Computed values

crystal & symmetry & method & maximum spin moment within an atomic sphere [Bohr magnetons] \\
\hline
orthorhombic CuGe$_3$La$_3$ & Imm2 & r2SCAN meta-GGA & 0.20 \\